First-principles data

Q: What does HISS give for the (010) facet of zirconium tantalum molybdenum carbide (Zr2Ta2MoC5) (Imm2) (4.5 Å film) (remark: doubtful: it includes the strain energy of another functional's geometry)?
A: The surface energy is 1.73 J/m2.

Q: What does r²SCAN give for the (010) facet of barium silver aluminum selenide (BaAg2AlSe4) (I222) (10.7 Å film)?
A: The surface energy is 0.37 J/m2.